crystal; symmetry; system; functional; remark; result
zirconium silicide ZrSi2; Cmcm, no. 63; Pd atom occupying a Si lattice site, lowest-energy inequivalent site, rich limits bounded by the elemental phases or spontaneous vacancy formation, competing compounds not considered; r2SCAN; not checked against measurements; "Pd impurity formation energy in the Zr-rich limit, referenced to bulk Pd -1.44 eV; Pd impurity formation energy in the Si-rich limit, referenced to bulk Pd -0.65 eV"
Ta; Im-3m; interstitial S, most stable site, S next to 6 Ta, S taken from S2 gas; r2SCAN+rVV10 on rescaled r2SCAN geometries; not checked against measurements; "solution energy without ZPE correction -1.21 eV; solution energy E_sol with r²SCAN ZPE -1.15 eV"
Pt-Al compound PtAl2; Fm-3m, no. 225; Nb atom occupying a Pt lattice site; optB86b-vdW on r2SCAN geometries; not checked against measurements; Nb impurity formation energy, referenced to bulk Nb and bulk Pt 4.62 eV
vanadium aluminum carbide V2AlC; P63/mmc, no. 194; Os interstitial; optB86b-vdW on r2SCAN geometries; not checked against measurements; heat of solution of Os from bulk osmium 3.27 eV
an extra Ta atom in fluorosilicate glass (SiOF) with 7% F; -; charge 0, mean over cells' lowest sites; HSE06 on r2SCAN geometries; "not checked against measurements; the glass is a bond-switching model"; solution energy referenced to the isolated Ta atom -3.70 eV
iridium oxide IrO2; P42/mnm, no. 136; V_O–I complex, 4 Ir and 6 O around the I atom, energy to form the vacancy counted, I2 gas as the I source, removed O placed in a pure O reservoir; PBEsol on rescaled r2SCAN geometries; not checked against measurements; "solution energy without ZPE correction 7.13 eV; solution energy E_sol with r²SCAN ZPE 7.16 eV"
W; Im-3m; K on W's site; PBEsol on r2SCAN geometries; not checked against measurements; heat of solution of K from bulk potassium 7.11 eV
Ir-Al compound IrAl; Pm-3m, no. 221; V_Al–I complex, 8 Ir and 6 Al around I, counting Al vacancy formation relative to pure Al, I supplied by HI with loss of H2; PBEsol on rescaled r2SCAN geometries; "not checked against measurements; the real crystal is probably full of vacancies, unlike this ideal one"; "solution energy without ZPE correction 7.33 eV; solution energy E_sol with r²SCAN ZPE 7.35 eV"
nickel silicide Ni2Si; Pnma, no. 62; Ge atom occupying a Si lattice site, chemical potentials bounded by the elemental phases or spontaneous vacancy formation, competing compounds not considered; r2SCAN; not checked against measurements; "Ge impurity formation energy in the Ni-rich limit, referenced to bulk Ge -0.71 eV; Ge impurity formation energy in the Si-rich limit, referenced to bulk Ge 0.87 eV"
molybdenum phosphide MoP; P-6m2, no. 187; V_Mo–C complex, C with 3 P and 1 Mo neighbors, including vacancy formation, C and Mo chemical potentials from diamond and pure Mo; r2SCAN+rVV10 on rescaled r2SCAN geometries; not checked against measurements; solution energy without ZPE correction 4.56 eV
tantalum silicide TaSi2; P6222, no. 180; Zr atom occupying a Si lattice site, chemical potentials bounded by the elemental phases or spontaneous vacancy formation, competing compounds not considered; RPBE on r2SCAN geometries; not checked against measurements; "Zr impurity formation energy in the Ta-rich limit, referenced to bulk Zr 1.24 eV; Zr impurity formation energy in the Si-rich limit, referenced to bulk Zr 1.91 eV"
an extra Ir atom in amorphous Sc2O3; -; charge +2, Fermi level at mid-gap, mean over cells' lowest sites; DD-PBE0 on r2SCAN geometries; "not checked against measurements; a learned potential made the glass"; solution energy referenced to the isolated Ir atom -3.72 eV
AuAl2; Fm-3m; Co on Al's site, rich limits set by the pure elements or spontaneous vacancies, ignoring other compounds; RPBE on r2SCAN geometries; not checked against measurements; "Co impurity formation energy in the Au-rich limit, referenced to bulk Co 0.90 eV; Co impurity formation energy in the Al-rich limit, referenced to bulk Co 1.52 eV"
Ga2O3 with an amorphous structure; -; one Kr atom, guest in the most stable position of one cell, its centre 1.38 Å from the nearest atom of the empty glass, nearest guest–host pair Kr–O at 2.78 Å; r2SCAN+rVV10; "not checked against measurements; a learned potential made the glass; bonds of the glass change"; "incorporation energy relative to the isolated gas species (negative if bound) 1.05 eV; vibrational zero-point contribution to the solution energy E_sol 0.02 eV"
hafnium boride HfB2; P6/mmm, no. 191; Cr interstitial; optB86b-vdW on r2SCAN geometries; "not checked against measurements; may not be converged with the cell's size; it pushes an atom of B off its site"; heat of solution of Cr from bulk chromium 9.87 eV
Ti-Al compound TiAl3; I4/mmm, no. 139; vanadium atom occupying an Al lattice site, lowest-energy inequivalent site, rich limits bounded by the elemental phases or spontaneous vacancy formation, competing compounds not considered; RPBE on r2SCAN geometries; not checked against measurements; "V impurity formation energy in the Ti-rich limit, referenced to bulk V 0.25 eV; V impurity formation energy in the Al-rich limit, referenced to bulk V 0.77 eV"
tantalum nitride TaN; P-62m, no. 189; V_N–He complex, He surrounded by 3 Ta and 1 N, including the cost of creating the vacancy, relative to gas-phase He and pure elemental N; PBEsol on rescaled r2SCAN geometries; not checked against measurements; "solution energy without ZPE correction 7.30 eV; solution energy E_sol with r²SCAN ZPE 7.42 eV"
titanium nitride TiN; Fm-3m, no. 225; Cr atom occupying a Ti lattice site; PBEsol on r2SCAN geometries; not checked against measurements; Cr impurity formation energy, referenced to bulk Cr and bulk Ti 2.91 eV
interstitial Ge in organosilicate glass (SiCOH) with a methyl-to-Si ratio of 1; -; charge state q = +2, electron chemical potential at midgap, average over the cells' most stable sites; HSE06 on r2SCAN geometries; "not checked against measurements; the glass is a bond-switching model"; solution energy referenced to the isolated Ge atom 0.82 eV
Re; P63/mmc, no. 194; substitutional Sb; optB86b-vdW on r2SCAN geometries; not checked against measurements; heat of solution of Sb from bulk antimony 1.60 eV
titanium silicide TiSi; Pnma, no. 62; Cr atom occupying a Ti lattice site, chemical potentials bounded by the elemental phases or spontaneous vacancy formation, competing compounds not considered; r2SCAN; not checked against measurements; "Cr impurity formation energy in the Ti-rich limit, referenced to bulk Cr 1.87 eV; Cr impurity formation energy in the Si-rich limit, referenced to bulk Cr 0.26 eV"
molybdenum silicide MoSi2; I4/mmm, no. 139; V_Si–P complex, 5 Mo and 9 Si around the P atom, energy to form the vacancy counted, P2 gas as the P source, removed Si placed in a pure Si reservoir; PBEsol on rescaled r2SCAN geometries; "not checked against measurements; vacancy energies converge slowly with the cell's size in this crystal"; "solution energy without ZPE correction -0.92 eV; solution energy E_sol with r²SCAN ZPE -0.89 eV"
nickel silicide Ni3Si; Pm-3m, no. 221; Cu atom occupying a Ni lattice site, chemical potentials bounded by the elemental phases or spontaneous vacancy formation, competing compounds not considered; RPBE on r2SCAN geometries; not checked against measurements; "Cu impurity formation energy in the Ni-rich limit, referenced to bulk Cu 0.43 eV; Cu impurity formation energy in the Si-rich limit, referenced to bulk Cu -0.14 eV"
Mg interstitial in a-Ta39Al14N47; -; largest interstitial voids as initial sites, relaxed, arithmetic mean over sites; RPBE on r2SCAN geometries; "not checked against measurements; a learned potential made the glass"; insertion energy relative to bulk Mg 0.92 eV
GeSe2 with an amorphous structure; -; one He atom, guest in the most stable position of one cell, its centre 3.54 Å from the nearest atom of the empty glass, nearest guest–host pair He–Se at 3.54 Å; PBE0-D3(BJ) on r2SCAN+rVV10 geometries; "not checked against measurements; a learned potential made the glass"; incorporation energy relative to the isolated gas species (negative if bound) -0.04 eV
an extra Y atom in amorphous W39Si23N38; -; relaxed from the largest voids, mean over sites; PBEsol on r2SCAN geometries; "not checked against measurements; a learned potential made the glass; an estimate, as the glass settled further at some sites; the glass settled further at some sites"; insertion energy relative to bulk Y -2.52 eV
surplus Zn atom in BPSG with three B and two P atoms per 14 Si atoms; -; charge state q = +2, electron chemical potential at midgap, average over the cells' most stable sites; DD-PBE0 on r2SCAN geometries; "not checked against measurements; the glass is a bond-switching model"; solution energy referenced to the isolated Zn atom -1.07 eV
tungsten silicide WSi2; I4/mmm, no. 139; Rh atom occupying a Si lattice site, chemical potentials bounded by the elemental phases or spontaneous vacancy formation, competing compounds not considered; optB86b-vdW on r2SCAN geometries; "not checked against measurements; may not be converged with the cell's size"; "Rh impurity formation energy in the W-rich limit, referenced to bulk Rh 1.55 eV; Rh impurity formation energy in the Si-rich limit, referenced to bulk Rh 2.01 eV"
tantalum aluminum carbide Ta2AlC; P63/mmc, no. 194; V_Ta–N complex, 3 Al and 1 Ta around the N atom, energy to form the vacancy counted, N2 gas as the N source, removed Ta placed in a pure Ta reservoir; PBEsol on rescaled r2SCAN geometries; "not checked against measurements; a site further from the vacancy may bind it more"; "solution energy without ZPE correction 2.81 eV; solution energy E_sol with r²SCAN ZPE 2.85 eV"
Zr interstitial in a-Ni50Ta50; -; largest interstitial voids as initial sites, relaxed, arithmetic mean over sites; RPBE on r2SCAN geometries; "not checked against measurements; a learned potential made the glass"; "insertion energy relative to bulk Zr 0.62 eV; saddle-point energy of the lowest-barrier hop relative to bulk Zr 2.16 eV"
an extra Ir atom in densified amorphous SiO2; -; charge +3, Fermi level at mid-gap, mean over cells' lowest sites; r2SCAN; "not checked against measurements; the glass is a bond-switching model"; "insertion energy relative to bulk Ir 10.31 eV; solution energy referenced to the isolated Ir atom 3.20 eV"
interstitial Ta solute atom in hydrogenated amorphous silicon carbonitride SiCN:H (39% H); -; charge state 0, averaged over the lowest-energy site in each cell; PBEsol on r2SCAN geometries; "not checked against measurements; the glass is a bond-switching model; this method may prefer other sites"; "insertion energy relative to bulk Ta 2.31 eV; solution energy referenced to the isolated Ta atom -6.62 eV"